Simulation summary

- LaMn2GeSi (I4mm), spin-unpolarized: WC (remark: doubtful: it includes the strain energy of another functional's geometry) energy relative to the FM-initialized state 264.1 meV per Mn atom
- CdMnSSe (Pmm2), spins antiparallel between neighbouring (010) planes: HSE (remark: doubtful: it includes the strain energy of another functional's geometry) energy relative to the FM-initialized state 11.80 meV per Mn atom